DFT results

compound & symmetry & system & functional & remark & result \\
\hline
MgY2HfO6 & P21/c & neutral Mg vacancy, 40-atom cell & r²SCAN & - & total spin moment m_s of the cell 2 Bohr magnetons; largest single-site spin moment (m_max) 0.308 Bohr magnetons \\
SnGe14Si & R3m & neutral Ge vacancy (site 4 of 14), 48-atom cell & r2SCAN+rVV10 & doubtful & total spin moment m_s of the cell 0.000 Bohr magnetons \\